Simulation summary

| Formula | Symmetry | Case | Functional | Remark | Result |
|---|---|---|---|---|---|
| zinc-blende GaAs | F-43m | interstitial Ta, in its lowest form at each charge | DFT-HSE06 | - | formation energy change ΔE_form of the defect in charge state 0 for a -1.5% hydrostatic change in cell volume 84 meV; formation energy shift for q = 0 under -2% in-plane biaxial strain on (001), energetically preferred orientation 106 meV; formation energy at -1% strain under [110] uniaxial stress relative to the unstrained crystal, charge state 0, energetically most favourable orientation 10 meV |
| subsurface F interstitial in TiSi(210) (Si/Ti termination) | - | axes b < c < a, the most weakly bound atom of an adsorbed layer of 5.1 F atoms/nm² (5 per cell), with the others left on the surface, most stable site 2.15 to 4.3 Å deep | r2SCAN+rVV10 on rescaled rev-vdW-DF2 geometries | the same calculation in rev-vdW-DF2 missed its lab check on pure metals | E − E(F on surface) 2.46 eV |
| the reaction HCHO* → HCO* + H* on Rh(111) precovered with 9.9 CO per nm² | - | 1.01 nm² cell | r2SCAN+rVV10//rev-vdW-DF2 | the same calculation in rev-vdW-DF2 missed its lab check on clean surfaces' barriers; the barrier may be too high, as the path starts above the reactants' lowest state; the slab's lower magnetic state isn't used | reaction barrier measured from the adsorbed reactant 0.48 eV; reverse activation energy relative to the separately adsorbed products 0.85 eV; change in transition-state energy from the clean surface, with both energies relative to the gas 0.73 eV |
| monoclinic HfO₂ | P2₁/c, #14 | N-on-O substitution neighboring an Y-on-Hf substitution, charge -1, spin 1/2, on the O site with 4 Hf at a mean 2.20 Å, about C1 symmetry, nucleus: N with 3 Hf at 2.15 to 2.22 Å and 1 Y at 2.45 Å, part of the defect and with the most spin | DFT-HSE06 | this charge is never the stable one | a_iso(¹⁴N) 17.3 MHz; dipolar hyperfine coupling T of ¹⁴N (A∥ = A_iso + 2T) 36.3 MHz; ¹⁴N nuclear quadrupole coupling constant 6.12 MHz; nuclear quadrupole coupling asymmetry η 0.04; Voronoi spin population of the atom 0.817 electrons; s-orbital spin population in the atom's PAW sphere 0.017 electrons |
| indium zinc oxide (amorphous, 5 In per 1 Zn) | - | O atom (bonded to 3 In and 1 Zn; 3.01 Å from the defect) at an O vacancy (charge 0; the missing O was bonded to 4 In; nearest metals In at 1.9 Å, In at 2.3 Å, In at 2.5 Å, In at 2.7 Å and Zn at 3.1 Å) | DFT-r2SCAN | not checked against measurements; a learned potential made the glass; it may ionize in a larger cell; with the core hole its sign may differ | initial-state ΔBE(O 1s) vs. the O mean in the defect-free film 0.28 eV; O 1s binding energy shift in the initial-state approximation, relative to the same atom without the defect 0.43 eV |
| sulfur vacancy with an added fluorine atom near the interface of amorphous SiO₂ deposited on monolayer MoS₂ | - | 1L-MoS₂ side of interface 1, defect-interface separation 1.5 Å | HISS | one site in one model; a broken-symmetry spin state; not checked against measurements | detachment energy of fluorine as a free atom, with the charge state staying at -1 3.57 eV |
| bare GaSb(110) slab | - | etch step *SbH2 + *SbH → *Sb + SbH3(g) (SbH3 forming from SbH2 and a neighbouring SbH; once the site has reacted with 3 HBr), cell area 1.58 nm² | r2SCAN+rVV10 | its k-points omit Γ, so the gap may be too wide; the initial surface may have a lower form | vacuum-aligned HOMO level of the starting slab -5.57 eV; vacuum-aligned LUMO level of the starting slab -4.26 eV |
| reaction of Hf(CH₃O)₂(OH)₂ with H₂O to form Hf(CH₃O)(OH)₃ and CH₃OH in the gas phase | - | - | CCSD(T)//ωB97X-D3(BJ) | the same calculation in ωB97M-V missed its lab check on activation energies; the saddle lies below the separated products; its basis overbinds saddles with such heavy atoms, so the barrier is probably too low | Δ‡H at 298 K (singlet PES, referenced to separated reactants) -14.4 kJ/mol |
| RhSi | Pnma, #62 | freestanding 0.46 nm (010) film, 3-atomic-layer-thick film | PBEsol + non-self-consistent spin-orbit coupling on rescaled r2SCAN geometries | functionals differ widely on its moments; run without spin, though it may be magnetic | Fermi-level DOS per atom 0.843 states/(eV atom) |
| GaN(0001) surface precovered with 3/4 ML OH and 1/4 ML H₂O atop Ga, with 7.6 HCl per nm² then adsorbed | - | removal of one surface atom as NH3(g), 1.05 nm² supercell | r2SCAN+rVV10 | not checked against measurements; a rebuilt layer, which a real surface needn't reach; an upper bound; the polar slab has an unscreened field; the starting surface has a lower form | lowest-energy removal cost among the sites examined, any ligands taken off the surface 1.72 eV |
| Ge | - | P at a substitutional site neighboring Sb at a substitutional site, experimental lattice constants, q = 0 | DFT-r2SCAN | - | average net Bader charge of 3 germanium atoms at a distance of 2.6 Å from the defect centre 0.16 e; average net Bader charge of 3 germanium atoms at a distance of 3.8 Å from the defect centre -0.03 e; average net Bader charge of 2 germanium atoms at a distance of 4.0 Å from the defect centre 0.00 e; average net Bader charge of 3 germanium atoms at a distance of 4.3 Å from the defect centre 0.03 e; average net Bader charge of 3 germanium atoms at a distance of 5.0 Å from the defect centre 0.01 e; average net Bader charge of 3 germanium atoms at a distance of 6.4 Å from the defect centre -0.02 e |
| low-density amorphous InGaZnO₄ (4.75 g/cm³) | - | O atom (bonded to 1 Ga and 2 Zn; 3.82 Å from the defect) at interstitial H (charge -1; as a hydroxyl; nearest metals Zn at 2.6 Å, Zn at 2.7 Å, In at 3.0 Å, Ga at 3.5 Å and In at 3.8 Å) | LAK on r2SCAN geometries | such values missed their lab check; a learned potential made the glass; the structure isn't a minimum in HSE06; metals trap two of the electrons, and in HSE06 such forms are almost never as stable as charge +1; includes a lasting rearrangement of the glass | ¹⁷O QCC (C_Q) 5.25 MHz |
| a single Co adatom on Mo(110) with Cr in a quarter of its top layer | - | - | RPBE | not checked against measurements; functionals disagree on its spin; the added element's arrangement is assumed | Ea for hopping along the fast-diffusion direction 0.572 eV; barrier for replacement of a surface-layer atom by the adatom (exchange process) 1.422 eV |
| Si(111), with one OH on each top Si atom | - | ordered monolayer of the silanetriol C8H20O3Si (O-H* + R-Si(OH)3 → O-Si(OH)2R* + H2O, R = octyl), 3.91 molecules/nm², 2 per cell | rev-vdW-DF2 | the silanes aren't cross-linked | number of gauche dihedrals in the tail chains 1 per cell; average number of bonds to the surface 1 per molecule; mean d(Si_mol–O_surf) 1.67 angstrom |
| hexagonal La2O3 | P-3m1 | Ge on La's site next to Y on La's site, charge +1, atom: O with 1 Ge at 1.81 Å, 1 Y at 2.28 Å and 2 La at 2.48 to 2.49 Å, 1.8 Å from the defect | HSE06 ΔSCF on r2SCAN geometries | such values missed their lab check | O 1s binding energy shift with respect to the corresponding site in the pristine bulk 1.40 eV; O 1s core-level binding energy shift relative to the average over O sites in the perfect crystal 1.53 eV |
| amorphous SiO₂ surface model (OH coverage = 4.1 nm⁻²) | - | gain peak (mostly the bend of OH bonded to Si; the higher in wavenumber of 2 such) in the infrared difference spectrum (after less before, reacting groups only, field normal to the surface, 20 cm-1 line width) of the step O-H* + SiMe3(NC4H8) → O-SiMe2(NC4H8)* + CH4, 1.5 nm² surface cell | r2SCAN+rVV10 | not checked against measurements; one small patch, and a learned potential made the glass; the product may have lower forms | height-matched single-line IR intensity gained per simulation cell 51 km/mol |